Calculated properties

We ran PBEsol on Sc2ZnGeO6 in R3 (+3.6% shear strain between [11-20] and [1-100]) and found that its theoretical energy band gap is 3.41 eV.
We ran GW (G₀W₀@r2SCAN) on Rb2AuH5 in I4mm, tetragonal (+1.2% (001) biaxial strain) and found that its theoretical energy band gap is 3.78 eV.